wurtzite GaN with 25% Y on the cation sublattice, fully relaxed, single Ga36Y12N48 SQS / r2SCAN (remark: the same calculation in HSE06 missed its lab check) / calculated energy band gap (counting any defect levels) 2.25 eV
amorphous InGaZnO4 of low density (4.75 g/cm³), nearest metal to an H on metal at an O vacancy holding two H (charge 0) / LAK on r2SCAN geometries (remark: such values missed their lab check; a learned potential made the glass) / maximum magnitude of C_Q(⁷¹Ga) over 6 such Ga sites 37.5 MHz / std. dev. (1σ) of abs(C_Q) for ⁷¹Ga over 6 sites where the atom is Ga 9.6 MHz
H2S adsorbed on bare bixbyite In2O3(111), coverage 0.56 per nm², intact / r2SCAN+rVV10 (remark: not checked against measurements; at best metastable, as a reacted form is lower in r2SCAN+rVV10) / adsorption energy, negative when adsorption is favourable -0.71 eV
elemental silicon-I, substitutional Ag, using elemental reference phases for the atomic chemical potentials / HSE06 (remark: not checked against measurements) / formation energy with the Fermi level at midgap 3.05 eV / energetically most favorable charge state, Fermi level halfway between VBM and CBM 0.00 e / defect formation energy ΔHD,q (q = +1, EF = EV) 2.70 eV / defect formation energy ΔHD,q (q = 0, EF = EV) 3.05 eV / defect formation energy ΔHD,q (q = -1, EF = EV) 3.80 eV
θ-aluminum(III) oxide (C2/m, monoclinic), N at the O position, lowest-energy configuration for each charge state / r2SCAN (remark: its two charges lie on unlike sites or axes; not checked against measurements) / (0/−1) acceptor level above the valence band 1.90 eV / pressure coefficient of ε(0/-1) − EV 7 meV/GPa / pressure coefficient of the (0/-1) transition level relative to the conduction band, as depth below the CBM 38 meV/GPa
HCHO(ads) → CH2(ads) + O(ads) on CoAl(110) with mixed Al/Co termination / optB88-vdW//rev-vdW-DF2 (remark: the same calculation in rev-vdW-DF2 missed its lab check) / transition-state energy relative to the adsorbed reactant 0.54 eV / TS energy vs. gas-phase reactant -1.10 eV
gaseous WF5(NEtMe)⁺, doublet, cation of: (ethylmethylamido)pentafluorotungsten / ωB97X-D3(BJ) (remark: the ion is at best metastable) / highest fluorine atomic spin population (Hirshfeld) 0.01 / integrated Hirshfeld spin density on the ethylmethylamido ligand 0.93
GaN(10-10), with one OH on each top Ga and one H on each top N, surface N atom (bonded to 4 Ga; 2.6 Å below the surface's top heavy atom; one of 6 alike) / r2SCAN on r2SCAN+rVV10 geometries / ground-state partial charge on N from Bader analysis -1.61 e / Q_Bader of N (final state, incl. core-hole charge) -1.34 e